First-principles data

EuIrAl4Si2 [P4/mmm], Rh substituting for Ir, 1 in 4 by MACE-MPA-0 (machine-learned potential) → ΔE_sub 0.15 eV
orthorhombic InAl3PAs3 [Pmm2, no. 25], Mg replacing Al (Mg_Al) (site 3 of 3), on 1 of 12 sublattice sites by DFT-PBEsol → ΔE_sub 0.80 eV